Calculated properties

Within HSE06 on r²SCAN geometries, an O atom (bonded to 2 In and 2 Zn; 3.28 Å from the defect) at an O vacancy (charge 0; the missing O was bonded to 3 In and 1 Zn; nearest metals In at 1.5 Å, Zn at 1.8 Å, In at 2.3 Å, In at 2.9 Å and Zn at 3.3 Å) in a-InGaZnO (In:Ga:Zn = 5:1:6) (remark: such values missed their lab check; a learned potential made the glass) is found to have a quadrupole coupling C_Q of ¹⁷O of -2.53 MHz.

Within PBEsol ΔSCF on r²SCAN geometries, a Ga self-interstitial in monoclinic gallium oxide (charge +1, atom: Ga with 4 O at 1.79 to 1.93 Å, 2.7 Å from the defect) (remark: such values missed their lab check, which had only other elements) is found to have a core-level Ga 2p binding-energy shift (relative to the same site in the perfect crystal) of 0.50 eV and a core-level Ga 2p binding-energy shift (relative to the mean over Ga's sites in the perfect crystal) of 0.57 eV.

A surface O atom (bonded to 2 La, and to Zr of the adsorbate; level with the adsorbate-free surface's top heavy atom) beside the adsorbed product of the step O-H* + ZrCp(NMe2)3 → O-Zr(C5H5)(NMe2)2* + HNMe2 on hydroxylated hexagonal La2O3(0001), with 10.0 OH per nm² (coverage 0.83 per nm²) was studied in HSE06 ΔSCF on r²SCAN+rVV10 geometries (remark: its lab check passed, but had no case like this; one of several forms of this termination; the surface is metastable, as it has a lower form; the product may have lower forms; a little less sure, as it converged slowly), where its core-level O 1s binding energy (from the vacuum level of the adsorbate-free surface, calibrated to one measured line) equals 532.63 eV.

GaN(0001) with 5.7 × 10¹⁴ HF/cm² adsorbed on an initial termination of 75% Ga–OH and 25% Ga–H$_2$O (in-plane supercell area: 1.05 nm2) was studied in r²SCAN+rVV10 (remark: a rebuilt layer, which a real surface needn't reach; the polar slab has an unscreened field; the starting surface has a lower form), where its mean Bader charge before the modification (surface O bonded to 1 H of the added atoms) equals -1.26 e and its mean Bader charge after the modification (surface O bonded to 1 H of the added atoms) equals -1.28 e.

An O atom (in Cl3HMoO; bonded to H and Mo; accepting an H bond from O) of the adsorbed product of the step O-MoCl4* + H2O → O-MoCl3(OH)* + HCl (earlier: MoCl5 binds at O-H and loses Cl as HCl) on hydroxylated α-Al2O3(0001), with 15.3 bridging OH per nm² (coverage 0.73 per nm²) was studied in HSE06 ΔSCF on r²SCAN+rVV10 geometries (remark: its lab check passed, but had no case like this; the product may have lower forms), where its core-level O 1s binding energy (from the vacuum level of the adsorbate-free surface, calibrated to one measured line) equals 535.68 eV and its core-level O 1s binding-energy shift (relative to the substrate's own line) equals 1.52 eV.

Within HSE06 on r²SCAN geometries, an O atom (bonded to 2 In and 1 Ga; 3.67 Å from the defect) at interstitial H (charge +1; as a hydroxyl; nearest metals Zn at 2.6 Å, Ga at 2.6 Å, Zn at 2.7 Å, In at 2.8 Å and In at 3.2 Å) in a-InGaZnO$_4$ cooled at a rate of 3 × 10¹² K/s (remark: such values missed their lab check; a learned potential made the glass; includes a lasting rearrangement of the glass) is found to have a quadrupole coupling C_Q of ¹⁷O of 4.44 MHz.

An O atom (bonded to 4 In; 2.76 Å from the defect) at an O vacancy holding one H (charge +1; as H on metal; the missing O was bonded to 3 In; nearest metals In at 2.0 Å, In at 2.2 Å, In at 2.5 Å, In at 3.2 Å and In at 3.7 Å) in amorphous In2O3 was studied in DFT (r2SCAN) (remark: not checked against measurements; a learned potential made the glass; without the cell's charged background, about 0.2 eV higher per unit of positive charge; with the core hole its sign may differ), where its initial-state O 1s binding-energy shift (relative to its element's mean in the defect-free film) equals 0.19 eV and its initial-state O 1s binding-energy shift (relative to the same atom without the defect) equals 0.14 eV.

A surface Ti atom (bonded to 5 O, and to O of the adsorbate; 1.5 Å below the adsorbate-free surface's top heavy atom) beside the adsorbed product of the step O-TiCl3* + H2O → O-TiCl2(OH)* + HCl (earlier: TiCl4 binds at O-H and loses Cl as HCl) on surface-hydroxylated anatase TiO$_2$(001) (4.7 OH_t/nm²) (surface coverage 0.78 nm⁻²) was studied in r²SCAN ΔSCF on r²SCAN+rVV10 geometries (remark: its lab check passed, but had no case like this; the real surface's full reconstruction is left out; the product may have lower forms; less sure for a transition metal in a compound), where its core-level Ti 2p3/2 binding-energy shift (relative to the substrate's own line) equals 0.07 eV, its initial-state part of the Ti 2p3/2 shift (relative to the substrate's own line) equals -0.02 eV and its final-state (screening) part of the Ti 2p3/2 shift (relative to the substrate's own line) equals 0.09 eV.